DFT results

DFT (r2SCAN) predicts that Pd$_4$Cu$_3$Ge$_2$ (space group C2/m) has a mean Bader charge on palladium atoms of -0.33 e, a mean Bader charge on copper atoms of 0.19 e and a mean Bader charge on germanium atoms of 0.38 e.